| formula | space group | system | functional | remark | result |
|---|---|---|---|---|---|
| reduced-density amorphous InGaZnO₄ (ρ = 5.24 g cm⁻³) | - | Ga atom (bonded to 4 O; 3.94 Å from the defect) at interstitial H (charge -1; as H on metal; nearest metals In at 1.8 Å, In at 2.9 Å, Zn at 3.3 Å, In at 3.4 Å and Zn at 3.5 Å) | r2SCAN | such values missed their lab check; a learned potential made the glass; usually not the lowest form at this charge | nuclear quadrupole coupling constant C_Q of ⁷¹Ga 14.5 MHz; quadrupolar asymmetry parameter η_Q 0.39 |
| hafnium zirconate (HfZrO₄) | P-1, triclinic | B-for-O substitution, ordered alloy, 2i site coordinated by 1 Hf, 2 Zr and 1 O, mean distance 2.20 Å | r2SCAN with HSE06 band edges | such peaks were too low in GaN | luminescence band maximum for radiative capture of an electron by the defect with charge +4 1.02 eV |
| monoclinic zirconium oxide | - | Si-for-O substitution, Wyckoff position 4e, coordinated by 3 Zr and 1 O at an average distance of 2.21 Å | r2SCAN | - | d_min(Si–O), q = +6 1.62 angstrom; displacement of Si from the lattice site in charge state +6 2.53 angstrom; d_min(Si–O), q = +4 1.67 angstrom; displacement of Si from the lattice site in charge state +4 1.38 angstrom; d_min(Si–O), q = +2 1.72 angstrom; displacement of Si from the lattice site in charge state +2 1.37 angstrom |
| amorphous Si₃N₄ film surface with NH₂ and NH site densities of 4.3 and 4.3 nm⁻², respectively | - | reaction [C7H5O2]* + Ru(tmm)(CO)3 → [C7H5O2]Ru(tmm)(CO)2* + CO (Ru(tmm)(CO)3 = tricarbonyl(trimethylenemethane)ruthenium) at a full inhibitor layer of benzoic acid (bound by PhCOOH + NH2* → C7H5O2* + NH3; 4.3 per nm²), A = 1.16 nm², P = 10 Pa | transition-state theory on optB88-vdW//r2SCAN+rVV10 | not checked against measurements; from a constrained structure, not a true saddle; its edge-sharing tetrahedra may be unusually reactive; one patch of a glass that a learned potential made; the slab has a lower form; with estimated vibrations | common logarithm of the forward reaction rate coefficient (per second, from the adsorbed state) at 250 °C -39.5 |
| a 6-atom Ag cluster on Ru(0001), with a full layer of H in fcc hollows | - | lowest flat-lying form | r2SCAN+rVV10 | - | r_min(Ag-Ag) within the cluster 2.75 angstrom; shortest distance to a surface H atom 2.07 angstrom; total Bader charge of the cluster 0.74 e; μ_spin(cluster), Hirshfeld 0.0 μB; adhesion energy relative to the free cluster frozen in its supported geometry (positive = bound) 6.09 eV |
| hydroxylated α-cristobalite SiO₂(101) (single silanols, 4.9 OH/nm²) | - | band of the antisymmetric C-H stretch of CH3 bonded to Ga (4 modes per cell) at the reacting site after the step O-H* + GaMe3 → O-GaMe2* + CH4, simulation cell of 1.6 nm² | rev-vdW-DF2 | not checked against measurements; the product may have lower forms | infrared band strength per cell for out-of-plane polarisation 9.3 km/mol |
| Si₂H₆ on clean TiN(100) | - | intact molecule, surface coverage 0.86 nm^-2 | vdW-DF2 | the same calculation in r2SCAN+rVV10 missed its lab check | binding energy to the surface (negative if bound) -0.29 eV |
| adsorbate-free monoclinic HfO₂(-111) | - | one impact of a neutral 35 eV Ar atom, incident along the normal, aimed at a point 0.1 Å from the middle of the widest gap between the top atoms, on a line that passes 0.30 Å from O 2.0 Å below the top and 1.78 Å from Hf 1.5 Å below the top, slab at 0 K, depths below the host's highest atom, negative above it | r2SCAN molecular dynamics | one trajectory, not a mean | kinetic energy of the impinging particle at a simulation time of 1 fs 35.04 eV; kinetic energy of the impinging particle at a simulation time of 6 fs 34.99 eV; kinetic energy of the impinging particle at a simulation time of 11 fs 34.61 eV; kinetic energy of the impinging particle at a simulation time of 16.1 fs 33.22 eV; kinetic energy of the impinging particle at a simulation time of 21.3 fs 28.73 eV; kinetic energy of the impinging particle at a simulation time of 27.4 fs 15.41 eV |
| amorphous In-Zn oxide (In:Zn = 2:1) | - | O atom (bonded to 4 In; 3.24 Å from the defect) at an O vacancy holding one H (charge -1; as H on metal; the missing O was bonded to 3 In; nearest metals In at 2.0 Å, In at 2.0 Å, In at 2.2 Å, In at 3.3 Å and In at 3.8 Å) | r2SCAN | not checked against measurements; a learned potential made the glass; the structure isn't a minimum in HSE06; it may ionize in a larger cell; metals trap two of the electrons, and in HSE06 such forms are almost never as stable as charge +1; includes a lasting rearrangement of the glass; without the cell's charged background, about 0.2 eV higher per unit of positive charge; with the core hole its sign may differ | initial-state O 1s core-level shift (CLS) from the mean O binding energy in the defect-free film 0.33 eV; initial-state O 1s core-level binding energy shift relative to the same atom in the defect-free structure 0.21 eV |
| gas-phase dissociative ionization e⁻ + GaMe2(dmae) → GaMe(dmae)⁺ + CH3 + 2 e⁻ | - | dmae: 2-dimethylaminoethoxo | r2SCAN-D4//ωB97X-D3(BJ) | not checked against measurements | thermochemical threshold E_th(0 K) 8.22 eV |
| dissociation of adsorbed SiF(CH₃)₂ into adsorbed Si(CH₃)₂ and F on Ir(111) | - | - | optB88-vdW//rev-vdW-DF2 | not checked against measurements | ΔE_r (each adsorbed species calculated separately) 1.08 eV |
| a Ge dangling bond (backed by three Ge) near the interface of nitrided GeO2 on Ge(001) | - | 0.9 Å into the Ge from interface 2 | HSE06 | one site in one model; one charge is only metastable; this method failed its lab check on Si and SiC | energy level above the valence band of germanium for a vertical change of charge state from +1 to 0 -0.01 eV; structural relaxation energy after vertical charging, q = +1 to q = 0 0.32 eV; ΔQ (+1/0) 4.4 amu^½ Å |